Crystal; Case; Functional; Remark; Ground-state spin multiplicity
gaseous MoCl2I2; -; ωB97M-V//ωB97X-D3(BJ); -; 3
gaseous Re(N(CH3)2)Cl4; -; ωB97M-V//ωB97X-D3(BJ); -; 3
gaseous W(NH2NH)Br4; -; ωB97M-V//ωB97X-D3(BJ); -; 2
gaseous CrCp(CO)(NO); name: carbonyl(cyclopentadienyl)(nitrosyl)chromium; ωB97M-V//ωB97X-D3(BJ); spin-contaminated; 3